Calculated properties

formula  symmetry  functional  energy of formation [eV per atom]
Rh2B  Pnma  r2SCAN  -0.23